CuMo7N8 (Aem2), middle pair / HSE (remark: doubtful: it includes the strain energy of another functional's geometry) / E(pair) − E(isolated defects) -0.368 eV
Ca₉Mg₉Pd₁₆Au₂Si₁₈ (C2/m), widely separated impurity pair / GGA-PBEsol (remark: doubtful) / E(pair) − E(isolated defects) -0.010 eV
YCd₇Se₈ (P4/mmm), widely separated impurity pair / r²SCAN (remark: doubtful) / E(pair) − E(isolated defects) 0.815 eV
Ca₉Ag₁₈Cd₂Ga₁₆ (I4mm), small pair separation / GGA-PBEsol (remark: doubtful) / E(pair) − E(isolated defects) -0.040 eV
Na₃Ag₃Mn₃Te₅S (Cm), small pair separation / r2SCAN+rVV10 (remark: not the ground state; doubtful: it includes the strain energy of another functional's geometry) / E(pair) − E(isolated defects) -0.292 eV
PdPt₉Al₆ (Pm), widely separated impurity pair / EAM (force field) / E(pair) − E(isolated defects) 0.018 eV
Y₇LuAsP₃Te₄ (Cm), small pair separation / PET-OMat-S (machine-learned potential) / E(pair) − E(isolated defects) 0.002 eV
Co₅IrPd₆ (Cm), widely separated impurity pair / HSE (remark: doubtful: it includes the strain energy of another functional's geometry) / E(pair) − E(isolated defects) 0.371 eV
Li₆Nb₂PO₆ (P1), widely separated impurity pair / BEEF-vdW (remark: doubtful: it includes the strain energy of another functional's geometry) / E(pair) − E(isolated defects) 0.004 eV
Ta₁₆Ru₂C₉ (R3m), widely separated impurity pair / r2SCAN+SOC (remark: doubtful: it includes the strain energy of another functional's geometry) / E(pair) − E(isolated defects) -0.011 eV
Cu₄Zn₂Sn₂CSe₇ (Cm), middle pair / GGA-PBEsol / E(pair) − E(isolated defects) 0.088 eV
Cs₆Na₂Pb₇Sb (P1), widely separated impurity pair / HSE (remark: doubtful: it includes the strain energy of another functional's geometry) / E(pair) − E(isolated defects) 0.040 eV
Ga₁₅Al₉Se₁₂P₂S₁₀ (Cm), small pair separation / rVV10 / E(pair) − E(isolated defects) -0.711 eV
Mo₄MgAl₁₉ (P1), middle pair / HSE (remark: doubtful: it includes the strain energy of another functional's geometry) / E(pair) − E(isolated defects) 0.195 eV
Au₁₆Al₇Ge (P4/mmm), widely separated impurity pair / DFT-LDA (remark: doubtful: it includes the strain energy of another functional's geometry) / E(pair) − E(isolated defects) 0.042 eV
Ga₁₃Si₂Al₅B₅As₂₅ (Cm), middle pair / GFN1-xTB (tight binding) / E(pair) − E(isolated defects) 0.190 eV
In₄Al₇GeP₁₂ (P1), small pair separation / HSE (remark: doubtful: the reference from which the result counts may be unsound) / E(pair) − E(isolated defects) -0.385 eV
Hf₈Zr₂C₇N (Cc), widely separated impurity pair / PET-MAD-S 1.6 (machine-learned potential) / E(pair) − E(isolated defects) 0.008 eV
Pt₈GaCu₇ (C2/m), small pair separation / PET-OMAD-S (machine-learned potential) / E(pair) − E(isolated defects) 0.066 eV
Nb₂Si₂₅C₂₇ (R3m), widely separated impurity pair / PET-OMat-S (machine-learned potential) / E(pair) − E(isolated defects) 0.028 eV
Bi₈Se₅Cl (Cm), small pair separation / GAM (remark: doubtful: it includes the strain energy of another functional's geometry) / E(pair) − E(isolated defects) -0.081 eV
Zr₁₃Re₂Te₁₂ (Cm), widely separated impurity pair / r²SCAN (remark: doubtful) / E(pair) − E(isolated defects) 0.964 eV
ZnTa₂SO₅ (Amm2), small pair separation / r²SCAN / E(pair) − E(isolated defects) -0.878 eV
Zr7TaAu2C4As2 (Cm), far pair / HISS (remark: doubtful: it includes the strain energy of another functional's geometry) / E(pair) − E(isolated defects) 0.004 eV